Q: What does transition-state theory on rev-vdW-DF2//r2SCAN+rVV10 give for tetrakis(dimethylamido)hafnium adsorbed on a full inhibitor layer of FC6H4NH2 (bound by FC6H4NH2 + OH* → C6H5NF* + H2O; 3.3 per nm²) on amorphous HfO2 with 6.7 OH per nm² (1.19 nm² cell) (remark: not checked against measurements; one patch of a glass that a learned potential made; with estimated vibrations)?
A: The Arrhenius activation energy for molecular desorption (250 °C) is 0.63 eV, the common logarithm of k_des in s⁻¹ for the molecularly adsorbed species leaving intact at 150 °C is 11.6 and the common logarithm of k_des in s⁻¹ for the molecularly adsorbed species leaving intact at 250 °C is 13.0.

Q: What does transition-state theory on rev-vdW-DF2//r2SCAN+rVV10 give for triisobutylaluminium adsorbed on a full inhibitor layer of (dimethylamino)trimethylsilane (bound by SiMe3(NMe2) + H* → SiC3H9* + C2H7N; 2.8 per nm²), less one molecule per cell, on amorphous SiO2 with 4.1 OH per nm² (1.45 nm² cell) (remark: not checked against measurements; one patch of a glass that a learned potential made; the slab has a lower form; with estimated vibrations)?
A: The Arrhenius activation energy for molecular desorption (250 °C) is 0.84 eV, the common logarithm of k_des in s⁻¹ for the molecularly adsorbed species leaving intact at 150 °C is 10.8 and the common logarithm of k_des in s⁻¹ for the molecularly adsorbed species leaving intact at 250 °C is 12.8.

Task: estimate the transition-state theory on r2SCAN+rVV10 result for triethylaluminium adsorbed on a full inhibitor layer of aniline (bound by aniline → C6H6N* + ½ H2; 2.7 per nm²), less one molecule per cell, on bare W(110) (1.48 nm² cell) (remark: not checked against measurements; with estimated vibrations).
Answer: Arrhenius activation energy for molecular desorption (250 °C) 2.15 eV, log10 of the pre-exponential factor for molecular desorption in s⁻¹ at 250 °C 20.4, common logarithm of k_des in s⁻¹ for the molecularly adsorbed species leaving intact at 150 °C -5.2, common logarithm of k_des in s⁻¹ for the molecularly adsorbed species leaving intact at 250 °C -0.3 and common logarithm of k_des in s⁻¹ for the molecularly adsorbed species leaving intact at 350 °C 3.1

Q: What does transition-state theory on optB88-vdW//r2SCAN+rVV10 give for dicobalt hexacarbonyl tert-butylacetylene adsorbed on a full inhibitor layer of aniline (bound by aniline → C6H6N* + ½ H2; 1.9 per nm²) on clean (0001) facet of Ru (1.57 nm² surface unit cell) (remark: not checked against measurements; with estimated vibrations)?
A: The Arrhenius activation energy for molecular desorption (250 °C) is 1.18 eV, the common logarithm of k_des in s⁻¹ for the molecularly adsorbed species leaving intact at 150 °C is 4.9, the common logarithm of k_des in s⁻¹ for the molecularly adsorbed species leaving intact at 250 °C is 7.6 and the common logarithm of k_des in s⁻¹ for the molecularly adsorbed species leaving intact at 350 °C is 9.4.

Task: estimate the transition-state theory on optB88-vdW//r2SCAN+rVV10 result for HfCl4 adsorbed on a full inhibitor layer of (dimethylamino)trimethylsilane (bound by SiMe3(NMe2) → SiMe3(NMe2)*; 0.9 per nm²) on amorphous Al2O3 with 7.2 × 10¹⁴ F atoms/cm² (1.11 nm² surface unit cell) (remark: not checked against measurements; one patch of a glass that a learned potential made; the slab has a lower form; with estimated vibrations).
Answer: Arrhenius activation energy for molecular desorption (250 °C) 1.35 eV, common logarithm of k_des in s⁻¹ for the molecularly adsorbed species leaving intact at 150 °C 1.5, common logarithm of k_des in s⁻¹ for the molecularly adsorbed species leaving intact at 250 °C 4.6 and common logarithm of k_des in s⁻¹ for the molecularly adsorbed species leaving intact at 350 °C 6.7

Task: estimate the transition-state theory on rev-vdW-DF2//r2SCAN+rVV10 result for MoOCl4 adsorbed on Si0.5Ge0.5(100)-(2×1), with one H on each dimer atom (1.22 nm² cell) (remark: not checked against measurements; an electron probably moves on adsorption; one random arrangement of the alloy).
Answer: Arrhenius activation energy for molecular desorption (250 °C) 0.74 eV, common logarithm of k_des in s⁻¹ for the molecularly adsorbed species leaving intact at 150 °C 7.8, common logarithm of k_des in s⁻¹ for the molecularly adsorbed species leaving intact at 250 °C 9.5, common logarithm of k_des in s⁻¹ for the molecularly adsorbed species leaving intact at 350 °C 10.6 and common logarithm of k_des in s⁻¹ for the molecularly adsorbed species leaving intact at 450 °C 11.4

Task: estimate the transition-state theory on rev-vdW-DF2//r2SCAN+rVV10 result for MoCl5 adsorbed on a full inhibitor layer of diethyl disulfide (bound by Et2S2 → 2 C2H5S*; 2.8 per nm²), less one molecule per cell, on bare (100) face of TiN (1.78 nm² surface unit cell) (remark: not checked against measurements; the adsorbed precursor is ionized, so this holds only at about one per cell; with estimated vibrations).
Answer: Arrhenius activation energy for molecular desorption (400 °C) 1.31 eV, common logarithm of k_des in s⁻¹ for the molecularly adsorbed species leaving intact at 250 °C 4.2, common logarithm of k_des in s⁻¹ for the molecularly adsorbed species leaving intact at 400 °C 7.0 and common logarithm of k_des in s⁻¹ for the molecularly adsorbed species leaving intact at 550 °C 8.8

Q: What does transition-state theory on optB88-vdW//r2SCAN+rVV10 give for MoCl5 adsorbed on a full inhibitor layer of phenylphosphonic acid (bound by PhPO3H2 → PC6H6O3* + ½ H2; 2.0 per nm²) on clean (110) facet of Mo (1.54 nm² surface unit cell) (remark: not checked against measurements; each molecule is taken to wait as the bound ion; the adsorbed precursor is ionized, so this holds only at about one per cell; with estimated vibrations)?
A: The Arrhenius activation energy for molecular desorption (400 °C) is 2.42 eV, the common logarithm of k_des in s⁻¹ for the molecularly adsorbed species leaving intact at 250 °C is -6.5, the common logarithm of k_des in s⁻¹ for the molecularly adsorbed species leaving intact at 400 °C is -1.3 and the common logarithm of k_des in s⁻¹ for the molecularly adsorbed species leaving intact at 550 °C is 2.0.